Computed values

Compound & Symmetry & Method & Result \\
\hline
Ca4RuO6 & R-3c & r2SCAN & elastic constant (C11) 176 GPa; elastic constant (C12) 84.0 GPa; elastic constant (C13) 72.4 GPa; elastic constant (C33) 278 GPa; elastic constant (C44) 66.4 GPa; elastic constant (C14) 10.5 GPa \\
Y6CoZn5 & Immm & r2SCAN & formation energy -0.34 eV/atom \\
GaCmTeO6 & P-31c & r2SCAN & electron mass (in the ab plane) 0.42 m_e; electron mass (along c) 0.52 m_e \\
AgAuGa2Se4 & I-4 & r2SCAN+rVV10 shifted to the HSE06 gap & computed onset above band gap 0.07 eV; onset of direct absorption at 10 per μm 2.32 eV; direct absorption at 589 nm 8.0 per μm; efficiency of an ideal solar cell 0.5 μm thick by direct absorption 24.9 % \\
Cs2AgSrF6 & I4/mmm & r2SCAN & net magnetic moment 0.00 μB/atom \\
ZrI2Br & Ama2 & r2SCAN+rVV10 & states at the Fermi level per eV per atom of its element (Zr 4d) 0.41; states at the Fermi level per eV per atom of its element (I 5p) 0.039; states at the Fermi level per eV per atom of its element (Br 4p) 0.028 \\
TlH6As3O11 & C2/m & r2SCAN & formation energy -1.17 eV/atom \\
Y2Pt9Ge & P4/mmm & r2SCAN & computed band gap 0.00 eV \\